Calculated properties

Crystal	System	Theory	Remark	Result
bare GaAs(110)	C atom (bonded to 2 O and C) of intact adsorbed acetic acid, coverage 0.74 per nm²	r²SCAN ΔSCF on r²SCAN+rVV10 geometries	its lab check passed, but had no case like this; less sure, as electrons probably drifted into a level that the hole pulls down	C 1s binding energy (referenced to the vacuum level of the adsorbate-free surface, calibrated to one measured line) 293.64 eV
hydroxylated anatase TiO2(001), with 4.7 terminal OH per nm²	C atom (in C2H6In; bonded to 3 H and In; one of 2 alike) of the adsorbed product of the step O-H* + InMe3 → O-InMe2* + CH4, coverage 0.78 per nm²	PBEsol ΔSCF on r²SCAN+rVV10 geometries	its lab check passed, but had no case like this; the real surface's full reconstruction is left out; the product may have lower forms	C 1s binding energy (referenced to the vacuum level of the adsorbate-free surface, calibrated to one measured line) 288.94 eV
pristine Ru(0001)	C atom (in C13H17HfO; bonded to H, 2 C and Hf, and to Ru of the surface; one of 2 alike) of reacted Hf(MeCp)2Me(OMe) (split into C13H17HfO (on Ru) and CH3 (on Ru)), θ = 0.63 nm⁻²	RPBE ΔSCF on r²SCAN+rVV10 geometries	its lab check passed, but had no case like this; other products may be lower	binding energy Eb of the carbon 1s level with respect to the Fermi energy after calibration to one experimental line 284.47 eV
hydroxylated α-cristobalite SiO2(101) (single silanols, 4.9 OH/nm²)	C atom (in C3H8ClOSi; bonded to 3 H and C) of the adsorbed product of the step O-Si(nPr)Cl2* + H2O → O-Si(nPr)Cl(OH)* + HCl (earlier: Si(nPr)Cl3 binds at O-H and loses Cl as HCl), θ = 0.61 nm⁻²	PBEsol ΔSCF on r²SCAN+rVV10 geometries	its lab check passed, but had no case like this; the product may have lower forms	C 1s binding energy (referenced to the vacuum level of the adsorbate-free surface, calibrated to one measured line) 289.92 eV